r2SCAN predicts that the substitutional-interstitial Ni-O pair (Ni on the Ru site) in Ru in P6$_3$/mmc, no. 194 (96-site cell, 1.75 Å separation, no common host neighbours, O with 3 Ru neighbours) (remark: not checked against measurements) has a binding energy (positive if they attract) of 0.745 eV.